Computed values

| crystal | space group | case | method | remark | γ_surf [J m⁻²] |
|---|---|---|---|---|---|
| LaPdSn2 | Cmcm | (100) surface, 6.7 Å film | HISS | doubtful: it includes the strain energy of another functional's geometry | 1.07 |
| KNaZnO2 | C2/c | (010) surface, 9.6 Å film | SCAN+rVV10 | doubtful: it includes the strain energy of another functional's geometry | 0.85 |